Computed values

compound, symmetry, system, theory, remark, result
dihafnium silicide (Hf₂Si), Pnma, -, r²SCAN, -, volume 19.0 Å³ per atom
Tl₄CuIr₃La₂, P4̄m2, -, r2SCAN+D3(BJ)+SOC, -, density of states within about 0.2 eV of the Fermi level 0.446 states/eV per atom
Ga₂TeSe₂, P1, biaxially strained by +1.2% in the (001) plane, GLLB-SC, -, hole mass (harmonic mean over directions) 0.387 m_e
AlAu₅, Pmmn, -, PBEsol, doubtful, density of states within about 0.4 eV of the Fermi level 0.267 states/eV per atom
SnFeTh₂N₂As₂, P4̄m2, -, BEEF-vdW, -, reflectance at 589 nm 42.00 %; refractive index at 589 nm 4.202; extinction coefficient at 589 nm 1.386; refractive index at 193 nm 1.177; extinction coefficient at 193 nm 2.173
Ca3Ag2Ga, P4/mmm, +1% biaxial strain in the (100) plane, OFR2, -, density of states within about 0.2 eV of the Fermi level 0.599 states/eV per atom
HfZrSr₂O₆, P2₁/c, -, PBEsol, -, formation energy -3.41 eV per atom
ZnRhSr₂, P2₁/m, -, r²SCAN, -, density 5.038 g/cm³; mean distance to the nearest neighbour 2.842 Å; lattice constant a 6.280 Å; lattice constant b 4.314 Å; lattice constant c 8.888 Å; β of the conventional cell 109.9 °
Sr4AuAg3, Pmm2, -, SevenNet-0 (machine-learned potential), -, volume 31.9 Å³ per atom
Cu₄O₃, I4₁/amd, biaxially strained by -1.6% in the (110) plane, r²SCAN, -, strain normal to the (110) plane 2.872 %
NaCl-type barium oxide, -, shear strain of +4.5% between the [001] and [110] directions, rigid-ion Morse (force field), -, energy relative to the unstrained cell 2.253 meV/atom; shear stress 0.772 GPa
Zn₄Pt₅Co, P4/mmm, -, MACE-MPA-0 (machine-learned potential), -, formation energy -0.46 eV per atom
CrSrS₂, P4/nmm, -, PET-OMat-S (machine-learned potential), -, formation energy -1.22 eV per atom
Al₄Ga₃P₆As, R3m, biaxially strained by +3.6% in the (0001) plane, PBEsol, -, "energy relative to the unstrained cell 28.75 meV/atom; mean in-plane stress, positive in tension 5.934 GPa"
MnLaGe, Pmmn, 90-degree spiral spin configuration, r²SCAN, doubtful, volume 22.9 Å³ per atom
CdGa4Sb4Se, R3m, -0.8% biaxial strain in the (0001) plane, PBEsol, -, "energy relative to the unstrained cell 1.458 meV/atom; mean in-plane stress, positive in tension -0.918 GPa"
Ta2Mn4GeSi, P4/mmm, -, PBEsol, -, volume 12.6 Å³ per atom
Hf2Zn3Al3, Pmmm, -, MS0, -, density of states within about 0.2 eV of the Fermi level 0.265 states/eV per atom
Sr2PdPt5Al4, Cmmm, -, vdW-DF-cx, -, volume 18.3 Å³ per atom
ZnFe₃, Fm3̄m, -, r²SCAN, -, density of states within about 0.2 eV of the Fermi level 0.420 states/eV per atom; mean Fermi velocity 4.855 10⁵ m/s; spin polarisation near the Fermi level -26.15 %; largest spin moment on one atom 2.872 μB
In₄AgCu₃Hf₄Mg₄, P4̄3m, -, PET-MAD-S 1.6 (machine-learned potential), -, bulk modulus 88 GPa
Mo₂V₂O₇, C2/m, -, PET-OMat-S (machine-learned potential), doubtful: it relaxed to a cell whose proportions differ from the given one's by over 8%, shear modulus (Hill average) 34.73 GPa; Young's modulus (Hill average) 94.91 GPa; Poisson's ratio (Hill average) 0.366; longitudinal speed of sound in a polycrystal 6.074 km/s; transverse speed of sound in a polycrystal 2.788 km/s; elastic Debye temperature 390.8 K
xenon (Xe), Im3̄m, -, HSE06+D3, -, volume 73.1 Å³ per atom
TlHgCsCl₆, P312, under uniaxial strain of +3% in the [112̄0] direction, MVS, doubtful, hole mass (harmonic mean over directions) 7.478 m_e